Calculated properties

According to hybrid DFT (HSE06), In on Ga's site next to Mn on Ga's site in wurtzite GaN [P63mc] (charge +1, spin 3/2, about C1 symmetry, nucleus: Ga with 4 N at 1.93 to 1.99 Å, 3.21 Å from the atom with the most spin) has a ⁶⁹Ga quadrupolar coupling constant CQ of 13.3 MHz, an asymmetry parameter of the electric-field-gradient (EFG) tensor of 0.52, a net unpaired spin inside the atomic Voronoi polyhedron of 0.011 electrons, a l = 0 projected spin population in the atom's PAW sphere of 0.004 electrons and a p-projected spin magnetization within the atom's PAW sphere of 0.009 electrons. According to r2SCAN on HSE06 geometries, a Ca_Ga center in beta-gallium oxide [C2/m, #12] (charge 0, spin 1/2, on the Ga site with 6 O at a mean 2.00 Å, about C1 symmetry, nucleus: Ga with 6 O at 1.94 to 2.08 Å, 4.41 Å from the atom with the most spin) has a ⁶⁹Ga quadrupolar coupling constant CQ of 11.5 MHz and a net unpaired spin inside the atomic Voronoi polyhedron of 0.000 electrons.